Computed values

Within GGA-PBE, WMoGe2Si2 [#38] ((001) in-plane biaxial strain of -0.5%) is found to have a longest distance from Mo to its first shell of neighbours of 2.754 Å and a strain normal to the (001) plane of 0.218 %.
Nb3Mo2CN4 [Amm2] (+0.75% biaxial strain in the (001) plane) was studied in GGA-PBE, where its longest distance from Mo to its first shell of neighbours equals 2.224 Å and its strain normal to the (001) plane equals -0.404 %.